Simulation summary

Q: What does DFT (r2SCAN) give for Sc3P2Te in P63/mmc, hexagonal?
A: The net magnetization is 0.00 μB/atom.